DFT results

a learned potential, Reuss's bound at 300 K, on a structure that the potential relaxed and DFT didn't gives GdSc15O24 [R-3, No. 148] a Reuss bulk modulus at 300 K by a learned potential of 177.2 GPa.